Calculated properties

r2SCAN run on AlInTiSc [I4/mmm] finished: net magnetization = 0.45 μ_B/atom
HSE06 run on Co2WVSb2 [P-4m2] finished: net magnetization = 0.50 μ_B/atom